Calculated properties

gaseous PdCl2(cod), name: dichloro(1,5-cyclooctadiene)palladium by ωB97X-D3(BJ) -> Pd-Cl distance (center to ligand) 2.268 Å, shortest Pd-C distance (center to ligand) 2.196 Å, longest Pd-C distance (center to ligand) 2.217 Å, Cl-Pd-Cl angle 92 degrees, Cl-Pd-cod angle 134 degrees